Calculated properties

formula, space group, expt., theory, formation energy [eV/atom]
cotunnite-type CaH2, Pnma, "formation enthalpy -195 kJ/mol, or -0.674 eV/atom (single crystal, 298 K)", PET-OMat-S+D3(BJ) (machine-learned potential), -0.66
Na2Sb2Te3Se, Pm, -, PBEsol, -0.48